{"compound": "NH/TiN(111) (1 ML, bulk-continuation N sites)", "system": "surface Ti atom (bonded to 3 N, and to N of the adsorbate; 0.7 Å above the adsorbate-free surface's top heavy atom) beside intact adsorbed NH2, coverage 1.08 per nm²", "method": "PBEsol ΔSCF on r2SCAN+rVV10 geometries", "remark": "its lab check passed, but had no case like this; an idealized termination; its calibration, in a metal, may not carry over; at best metastable, as a reacted form is lower; a bond of the surface opens", "core-level Ti 2p3/2 binding energy (from the Fermi level, calibrated to one measured line) [eV]": 455.41}
{"compound": "pristine anatase TiO2(101)", "system": "surface Ti atom (bonded to 5 O, and to I of the adsorbate; 0.8 Å below the adsorbate-free surface's top heavy atom; one of 3 alike) beside intact adsorbed HfI4, coverage 0.86 per nm²", "method": "PBEsol ΔSCF on r2SCAN+rVV10 geometries", "remark": "its lab check passed, but had no case like this; its calibration, in a metal, may not carry over; less sure, as electrons probably drifted into a level that the hole pulls down; less sure for a transition metal in a compound", "core-level Ti 2p3/2 binding energy (from the vacuum level of the adsorbate-free surface, calibrated to one measured line) [eV]": 462.63}